1. Cu2O(100) with 5.6 bridging OH/nm² (model of native copper oxide), full inhibitor layer of aniline (bound by aniline + OH* → C6H6N* + H2O), 1.43 nm² slab cell, inhibitor loading 4.2 molecules/nm²: r2SCAN+rVV10 average N-Cu distance in the surface bonds 1.89 Å, average Bader partial charge of the largest surface-bound fragment of a molecule -0.51 e, change in the cell's dipole moment from the uninhibited surface (positive if its positive end points outward) 0.07 e Å